[rev-vdW-DF2//r2SCAN+rVV10] anatase TiO2(001) fluorinated to 4.7 terminal F per nm², following replacement of 2.3 O per nm² with 2 F apiece, reaction O(surface) + F2(g) → 2 F(surface) + 1/2 O2(g), 1.28 nm² slab cell (remark: not checked against measurements; a rebuilt layer, which a real surface needn't reach): average ΔE of reaction over the coverage range from zero to the present coverage = -4.24 eV
[r2SCAN+rVV10] initially clean TiO2-ended tetragonal SrTiO3(001) slab in which 0.8 O nm⁻² have each been replaced by 2 Cl, reaction O(surface) + Cl2(g) → 2 Cl(surface) + 1/2 O2(g), 1.21 nm² slab cell (remark: not checked against measurements): average ΔE of reaction over the coverage range from zero to the present coverage = -1.54 eV
[r2SCAN+rVV10] initially bare 4H-SiC(11-20), after adsorbing 14.9 Cl per nm², reaction HCl(g) → Cl(surface) + 1/2 H2(g), 1.07 nm² cell (remark: this method missed its lab check on metals; a rebuilt layer, which a real surface needn't reach): average ΔE of reaction over the coverage range from zero to the present coverage = -0.97 eV
[HSE06//r2SCAN+rVV10] initially bare diamond(100), with symmetric dimers (2×1), after adsorbing 1.0 HF per nm², reaction HF(g) → HF(surface, split or whole), 1.01 nm² cell (remark: r2SCAN+rVV10 missed its lab check on metals; r2SCAN+rVV10's magnetism here may be an artefact): average ΔE of reaction over the coverage range from zero to the present coverage = -3.19 eV
[RPBE//r2SCAN+rVV10] reconstructed clean C54-TiSi2(001) after adsorption of 7.7 O per nm², reaction O(g) → O(surface), 1.57 nm² slab cell (remark: not checked against measurements; a rebuilt layer, which a real surface needn't reach): average ΔE of reaction over the coverage range from zero to the present coverage = -6.43 eV
[rev-vdW-DF2//r2SCAN+rVV10] initially clean ZrN(100) after O-for-N substitution at 4.8 nm⁻², reaction N(surface) + 1/2 O2(g) → O(surface) + 1/2 N2(g), 0.84 nm² slab cell (remark: not checked against measurements): average ΔE of reaction over the coverage range from zero to the present coverage = -1.85 eV
[r2SCAN+rVV10] β-phase Si3N4(10-10) with 4.5 NH2 and 4.5 NH per nm² and 3.0 HCl per nm² adsorbed on it, reaction HCl(g) → HCl(surface, split or whole), 1.32 nm² slab cell (remark: not checked against measurements): average ΔE of reaction over the coverage range from zero to the present coverage = -1.30 eV, average ΔE of reaction over the coverage range from 1.5 per nm² to the present coverage = -1.18 eV
[HSE06//r2SCAN+rVV10] initially bare InP(110), after adsorbing 4.1 N per nm², reaction 1/2 N2(g) → N(surface), 1.47 nm² cell (remark: r2SCAN+rVV10 missed its lab check on metals; a rebuilt layer, which a real surface needn't reach): average ΔE of reaction over the coverage range from zero to the present coverage = 0.30 eV, average ΔE of reaction over the coverage range from 2.7 per nm² to the present coverage = 0.32 eV
[HSE06//r2SCAN+rVV10] F-adsorbed GaAs(110) (θ = 8.9 F/nm², initially adsorbate-free surface), reaction HF(g) → F(surface) + 1/2 H2(g), 1.35 nm² slab cell (remark: r2SCAN+rVV10 missed its lab check on metals; a rebuilt layer, which a real surface needn't reach): average ΔE of reaction over the coverage range from zero to the present coverage = -0.46 eV
[rev-vdW-DF2//r2SCAN+rVV10] Ge(100)-(2×1), with one H on each dimer atom, after adsorbing 3.1 O per nm², reaction H2O(g) → O(surface) + H2(g), 1.28 nm² cell (remark: r2SCAN+rVV10 missed its lab check on metals; a rebuilt layer, which a real surface needn't reach): average ΔE of reaction over the coverage range from zero to the present coverage = -0.18 eV
[RPBE//r2SCAN+rVV10] Al(100) surface carrying 0.8 adsorbed bromine atoms per nm², with no termination before adsorption, reaction Br(g) → Br(surface), 1.27 nm² slab cell (remark: r2SCAN+rVV10 missed its lab check): average ΔE of reaction over the coverage range from zero to the present coverage = -2.53 eV
[HSE06//r2SCAN+rVV10] initially bare amorphous Al2O3, after adsorbing 7.2 HCl per nm², reaction HCl(g) → HCl(surface, split or whole), 1.11 nm² cell (remark: not checked against measurements; a rebuilt layer, which a real surface needn't reach; one patch of a glass that a learned potential made): average ΔE of reaction over the coverage range from 5.4 per nm² to the present coverage = -0.96 eV
[RPBE//r2SCAN+rVV10] cubic TaN(100), bare before modification, with each of 2.6 N per nm² replaced by 3 Cl, reaction N(surface) + 3/2 Cl2(g) → 3 Cl(surface) + 1/2 N2(g), 0.77 nm² slab cell (remark: not checked against measurements; r2SCAN+rVV10's magnetism here may be an artefact; the starting surface has a lower form): average ΔE of reaction over the coverage range from zero to the present coverage = -5.08 eV
[rev-vdW-DF2//r2SCAN+rVV10] Pd(111) surface carrying 1.3 adsorbed chlorine atoms per nm², with no termination before adsorption, reaction HCl(g) → Cl(surface) + 1/2 H2(g), 0.79 nm² slab cell (remark: r2SCAN+rVV10 missed its lab check; its electronic state is in doubt; r2SCAN+rVV10's magnetism here may be an artefact): average ΔE of reaction over the coverage range from zero to the present coverage = -0.99 eV
[r2SCAN+rVV10] Rh(100) surface carrying 20.9 adsorbed chlorine atoms per nm², with no termination before adsorption, reaction HCl(g) → Cl(surface) + 1/2 H2(g), 1.15 nm² slab cell (remark: this method missed its lab check; a rebuilt layer, which a real surface needn't reach; its electronic state is in doubt; r2SCAN+rVV10's magnetism here may be an artefact): average ΔE of reaction over the coverage range from zero to the present coverage = -0.44 eV
[RPBE//r2SCAN+rVV10] Ir(100) surface carrying 0.9 adsorbed sulfur atoms per nm², with no termination before adsorption, reaction 1/2 S2(g) → S(surface), 1.18 nm² slab cell (remark: r2SCAN+rVV10 missed its lab check): average ΔE of reaction over the coverage range from zero to the present coverage = -3.01 eV
[r2SCAN+rVV10] hexagonal La2O3(0001) + 3.3 HBr/nm² (adsorbed on the bare surface), reaction HBr(g) → HBr(surface, split or whole), 1.20 nm² slab cell (remark: not checked against measurements; a rebuilt layer, which a real surface needn't reach): average ΔE of reaction over the coverage range from zero to the present coverage = -2.47 eV, average ΔE of reaction over the coverage range from 1.7 per nm² to the present coverage = -2.72 eV
[RPBE//r2SCAN+rVV10] α-quartz SiO2(0001) with 9.7 F per nm², after replacing 2.8 O per nm² by 2 F each, reaction O(surface) + F2(g) → 2 F(surface) + 1/2 O2(g), 1.44 nm² cell (remark: not checked against measurements): average ΔE of reaction over the coverage range from zero to the present coverage = -3.70 eV
[HSE06//r2SCAN+rVV10] Cl-decorated MoS2 single layer, 8.6 Cl adatoms per nm², reaction 1/2 Cl2(g) → Cl(surface), 1.40 nm² slab cell (remark: not checked against measurements; a rebuilt layer, which a real surface needn't reach; its electronic state is in doubt): average ΔE of reaction over the coverage range from zero to the present coverage = 0.32 eV, average ΔE of reaction over the coverage range from 2.9 per nm² to the present coverage = 0.08 eV
[r2SCAN+rVV10] GaN(10-10), with one OH on each top Ga and one H on each top N, after adsorbing 4.1 HF per nm², reaction HF(g) → HF(surface, split or whole), 0.99 nm² cell (remark: not checked against measurements; a rebuilt layer, which a real surface needn't reach): average ΔE of reaction over the coverage range from zero to the present coverage = -1.26 eV, average ΔE of reaction over the coverage range from 2.0 per nm² to the present coverage = -1.37 eV
[r2SCAN+rVV10] initially bare Si0.5Ge0.5(100), with buckled dimers (p(2×2)), after adsorbing 8.2 H per nm², reaction 1/2 H2(g) → H(surface), 1.23 nm² cell (remark: this method missed its lab check on metals; a rebuilt layer, which a real surface needn't reach; one random arrangement of the alloy): average ΔE of reaction over the coverage range from zero to the present coverage = -0.70 eV, average ΔE of reaction over the coverage range from 6.5 per nm² to the present coverage = -0.06 eV
[r2SCAN+rVV10] Ru(10-10) surface carrying 2.2 adsorbed iodine atoms per nm², with no termination before adsorption, reaction I(g) → I(surface), 0.92 nm² slab cell (remark: this method missed its lab check; r2SCAN+rVV10's magnetism here may be an artefact): average ΔE of reaction over the coverage range from zero to the present coverage = -3.68 eV
[RPBE//r2SCAN+rVV10] Ta(110) surface carrying 3.3 adsorbed oxygen atoms per nm², with no termination before adsorption, reaction O(g) → O(surface), 0.92 nm² slab cell (remark: r2SCAN+rVV10 missed its lab check): average ΔE of reaction over the coverage range from zero to the present coverage = -7.55 eV
[RPBE//r2SCAN+rVV10] clean CoSi2(111) (Si-Co-Si trilayer at the surface) after uptake of 8.2 N/nm², reaction 1/2 N2(g) → N(surface), 1.10 nm² slab cell (remark: not checked against measurements; a rebuilt layer, which a real surface needn't reach): average ΔE of reaction over the coverage range from zero to the present coverage = -0.49 eV, average ΔE of reaction over the coverage range from 3.6 per nm² to the present coverage = -1.01 eV
[HSE06//r2SCAN+rVV10] reorganized form of the bare monoclinic ZrO2 (001) facet after removal of 11.2 O/nm² and addition of 2 F in place of each, reaction O(surface) + 2 HF(g) → 2 F(surface) + H2O(g), 1.07 nm² slab cell (remark: not checked against measurements; a rebuilt layer, which a real surface needn't reach): average ΔE of reaction over the coverage range from zero to the present coverage = -1.68 eV, average ΔE of reaction over the coverage range from 8.4 per nm² to the present coverage = -1.29 eV
[r2SCAN+rVV10] W(110) surface carrying 1.2 adsorbed bromine atoms per nm², with no termination before adsorption, reaction HBr(g) → Br(surface) + 1/2 H2(g), 0.85 nm² slab cell (remark: this method missed its lab check): average ΔE of reaction over the coverage range from zero to the present coverage = -2.38 eV
[rev-vdW-DF2//r2SCAN+rVV10] Nb(110) surface carrying 19.6 adsorbed sulfur atoms per nm², with no termination before adsorption, reaction H2S(g) → S(surface) + H2(g), 0.92 nm² slab cell (remark: r2SCAN+rVV10 missed its lab check; a rebuilt layer, which a real surface needn't reach): average ΔE of reaction over the coverage range from zero to the present coverage = -2.35 eV
[r2SCAN+rVV10] initially bare Si(111), with adatoms and rest atoms (2×2), after adsorbing 11.7 F per nm², reaction F(g) → F(surface), 1.53 nm² cell (remark: this method missed its lab check on metals; a rebuilt layer, which a real surface needn't reach): average ΔE of reaction over the coverage range from zero to the present coverage = -5.55 eV
[r2SCAN+rVV10] initially clean NbN(100) after O-for-N substitution at 1.3 nm⁻², reaction N(surface) + 1/2 O2(g) → O(surface) + 1/2 N2(g), 0.78 nm² slab cell (remark: not checked against measurements; a rebuilt layer, which a real surface needn't reach): average ΔE of reaction over the coverage range from zero to the present coverage = -1.76 eV
[rev-vdW-DF2//r2SCAN+rVV10] GeO2(110) (rutile, initially clean) following 1:2 O-to-Br exchange of 5.6 O/nm², reaction O(surface) + Br2(g) → 2 Br(surface) + 1/2 O2(g), 1.07 nm² slab cell (remark: not checked against measurements; a rebuilt layer, which a real surface needn't reach; sensitive to the slab's thickness): average ΔE of reaction over the coverage range from zero to the present coverage = 0.68 eV
[RPBE//r2SCAN+rVV10] rearranged fluorinated m-HfO2(-111) with surface F, after HF adsorption to a coverage of 1.5 nm⁻², reaction HF(g) → HF(surface, split or whole), 1.31 nm² slab cell (remark: not checked against measurements; a rebuilt layer, which a real surface needn't reach): average ΔE of reaction over the coverage range from zero to the present coverage = -1.00 eV, average ΔE of reaction over the coverage range from 0.8 per nm² to the present coverage = -1.55 eV